Simulation summary

Compound & Space group & System & Method & Result \\
\hline
polar orthorhombic (Pca21) Hf0.5Zr0.5O2 with Ni on 6.25% of the cation sites and compensating vacancies on 3.12% of the O sites & - & stress-free, one quasi-random Hf15Zr15Ni2O62 cell & r2SCAN+rVV10 & mean Bader charge of Ni 1.30 e; mean Bader charge of Hf 2.72 e; mean Bader charge of Zr 2.69 e; mean Bader charge of O -1.35 e \\
Ni-doped orthorhombic Pbcn HfO2 with 6.25% of cation sites doped and charge-compensating O vacancies on 3.12% of O sites & - & stress-free, Hf30Ni2O62 SQS supercell, one configuration & r2SCAN+rVV10 & mean Bader charge of Ni 1.30 e; mean Bader charge of Hf 2.73 e; mean Bader charge of O -1.36 e \\
orthorhombic nickel monosilicide (NiSi) & Pnma, orthorhombic & - & r2SCAN & mean Bader charge of Ni -0.52 e; mean Bader charge of Si 0.52 e \\